Calculated properties

* SiO2 on Si(111), Si dangling bond (backed by three Si, a centre of the Pb family) near the interface, 0.9 Å into the Si from interface 2: hybrid DFT (HSE06) (remark: one site in one model; this method failed its lab check) thermodynamic charge-state transition energy (+1/0) from the top of the silicon valence band 0.10 eV, E_c − E(+1/0), Si 1.03 eV, (+1/0) charge transition level above the a-SiO2 VBM 3.74 eV, separation between the amorphous SiO2 conduction-band edge and the +1/0 trap level, E_C − E_t 3.73 eV, thermodynamic charge-state transition energy (0/-1) from the top of the silicon valence band 0.95 eV, E_c − E(0/-1), Si 0.18 eV
* amorphous InGaZnO4 (cooled at 270 K/ps), O atom (bonded to 1 In, 1 Ga and 2 Zn at 1.91 to 2.18 Å), defect-free, quenched sample 7: LAK on r²SCAN geometries (remark: such values missed their lab check; a learned potential made the glass) oxygen-17 quadrupolar coupling C_Q 1.95 MHz
* gas-phase dissociative electron attachment e⁻ + InMe(OSiH3) → InMe⁻ + SiH3O: ωB97M-V//ωB97X-D3(BJ) (remark: not checked against measurements) 0 K thermochemical threshold energy 2.61 eV
* reactant complex of the gas-phase abstraction Ru(CH2CHCHCH2)(PhEt) + OH → Ru(cyclo[C(CH2CH2)CHCHCHCHCH])(CH2CHCHCH2) + H2O, doublet; PhEt: ethylbenzene: ωB97X-D3(BJ) carbon–hydrogen distance for the bond that the reaction cleaves 1.10 angstrom, Mayer bond order (MBO) of the C–H bond cleaved during the reaction 0.96, oxygen–hydrogen distance for the bond that the reaction forms 2.92 angstrom, bond order (Mayer) of the O–H bond formed on going from reactants to products 0.00
* otherwise H-terminated Si(111), reaction CH3* + H* → CH4(g) (recombinative desorption) at two neighbouring top atoms (Ge-CH3 and Ge-H), 1.15 nm² cell: r²SCAN+rVV10 (remark: this method missed its lab check on barriers; a state with two lone dangling bonds may have a lower, spin-polarized form) activation energy E_a 2.58 eV, reverse activation energy from the adsorbed products 1.26 eV
* an extra Cu atom in amorphous HfO2, mean over cells' lowest sites: DFT (r2SCAN) (remark: not checked against measurements; a learned potential made the glass; charge or spin leaves the guest in some cells) (−/+) charge transition level above the VBM 3.42 eV
* reaction Cu(acac)2* + H* → Cu(acac)* + Hacac* on Al-terminated θ-CuAl2(001), Hacac: acetylacetone (enol), acac: acetylacetonate: optB88-vdW//rev-vdW-DF2 (remark: this method puts whole depositions too far uphill; a bond is so stretched that an adsorbate may be little more than its pieces; the surface itself rearranges) ΔE_r (each adsorbed species calculated separately) -0.86 eV
* decomposition SiH3F* → SiH3* + F* over Si-terminated PtSi(011), indexed with b < a < c: rev-vdW-DF2 (remark: this method missed its lab check) activation energy from the adsorbed reactant 0.56 eV, apparent activation energy relative to the gas-phase reactant 0.31 eV
* amorphous mixed oxide of indium, gallium and zinc in the atomic proportions 1:1:2, O atom (neighbours Ga at 1.91 Å (which has 3 O), Zn at 2.11 Å (4 O), In at 2.12 Å (5 O), In at 2.31 Å (6 O); 2.36 Å from the defect) at an O vacancy (charge 0; the missing O was bonded to 1 In, 1 Ga and 1 Zn; nearest metals Ga at 1.4 Å, In at 1.8 Å, Zn at 2.4 Å, Zn at 3.2 Å and Zn at 3.3 Å): DFT (r2SCAN) (remark: not checked against measurements; a learned potential made the glass; with the core hole its sign may differ) O 1s XPS binding energy shift (initial-state approximation) referenced to the mean of all O sites in the defect-free film -0.34 eV, initial-state contribution to the O 1s binding energy shift, referenced to the same atom with no defect present 0.38 eV
* interstitial H inside the layer in free-standing monolayer 2H-MoS2: rev-vdW-DF2 (remark: the same atoms are lower as another defect; not checked against measurements) binding energy of the free neutral atom to the sheet (positive if bound) 0.67 eV
* scandium aluminum nitride ScAl7N8 (Cm, monoclinic), tantalum at the scandium position, an ordered alloy: hybrid DFT (HSE06) 0–0 transition energy for hole capture starting from charge state +1 3.66 eV, relaxation energy E_rel (hole capture, initial charge +1) 0.84 eV, mean phonon energy of the q → q + 1 hole-capture transition with q = +1 86 meV, lower-bound Huang-Rhys factor for capture of a hole by the defect with charge +1 9.8, classical hole capture barrier (q = +1) 2.35 eV, photoluminescence peak energy for radiative recombination of a valence-band hole with the defect in charge state +1 2.82 eV
* one Ir atom on a free-standing h-BN monolayer with a four-atom vacancy (one B atom plus its three nearest neighbors removed): RPBE on r²SCAN+rVV10 geometries (remark: the same calculation in r2SCAN+rVV10 missed its lab check) adsorption energy at the most stable site, relative to the isolated atom (positive = bound) 4.73 eV, saddle-point energy for permeation relative to the free atom -4.68 eV, ΔE at the most stable site, relative to an adatom on the defect-free sheet -4.50 eV, energy at the top of the pass-through path measured from the adatom state on the pristine monolayer -4.45 eV
* isolated system of one neutral oxygen atom and one neutral calcium atom, lowest electronic state found, head-on collision, by centre-of-mass energy: scalar-relativistic CCSD(T) (remark: not checked against measurements; less sure, as one determinant describes the pair poorly) distance of closest approach at 100 eV 0.747 angstrom
* rock-salt AlN doped with 50 at.% Ga (cation basis), stress-free, one quasi-random Al24Ga24N48 cell: DFT (r2SCAN) (remark: the same calculation in r2SCAN+rVV10 missed its lab check) ΔE relative to wurtzite 691.3 meV per formula unit
* the aqueous cleavage of the Sn-O bond of Sn(OH)3-OGa(OH)2(H2O) (a cluster model of an oxide of In, Ga, Zn or Sn, such as IGZO or ITO) by H2O2 (keeping its O-O bond), 3 further explicit waters, etchant at 1 mol/L, a path on which the metal first binds the new group: ωB97M-V/SMD//B3LYP-D4 (remark: this method missed its lab check; includes the metal's uptake of water; the metal may hold too few waters; forms with a further bridge, which can be much lower, were left out) reactant-complex free energy at 25 °C, referenced to the free reactants -59.0 kJ/mol, G(TS1) − G(separated reactants) for Sn–O formation at 25 °C -9.6 kJ/mol, relative Gibbs energy of intermediate 1 (bond intact, new group other than H2O on the metal center, 25 °C, separated reactants = 0) -22.6 kJ/mol, G_rel of the 2nd TS (2 H transfers, T = 25 °C, zero at isolated reactants) -13.1 kJ/mol, Gibbs energy of the 2nd intermediate with respect to the infinitely separated reactants at 25 °C (bond retained, new group other than water coordinated to the metal) -63.2 kJ/mol, free energy at 25 °C of the third activated complex (2 hydrogen transfers) with the separated reactants taken as zero -11.0 kJ/mol
* bare TiN(100), F atom (in F5Mo; bonded to Mo) of the adsorbed product of the step MoF6 → MoF5* + F*, coverage 0.86 per nm²: r²SCAN ΔSCF on r²SCAN+rVV10 geometries (remark: not checked against measurements; the program warned about the relaxation's electronic state; may be in another magnetic state; the product may have lower forms; may include a change of magnetic state) ΔE_B(F 1s) relative to Mo-bonded F in MoF6 gas with the surface's pre-adsorption work function added -7.88 eV, F 1s final-state shift (screening part only) vs. Mo-bonded F in MoF6(g), after adding the adsorbate-free surface work function -3.49 eV